InGaZnO4 (amorphous, low density, 5.53 g/cm³), O atom (neighbours Ga at 1.90 Å (which has 4 O), Ga at 1.94 Å (5 O), Zn at 1.99 Å (4 O), In at 2.24 Å (6 O)), defect-free, quenched sample 1, 1 eV broadening, energy scale calibrated to ZnO's measured peak by r2SCAN with half a core hole (remark: not checked against measurements; a learned potential made the glass) -> oxygen K-edge photoabsorption cross section at peak 1 of 2 0.68 Mb, σ_peak (O K-edge, 2nd of 2 peaks) 1.24 Mb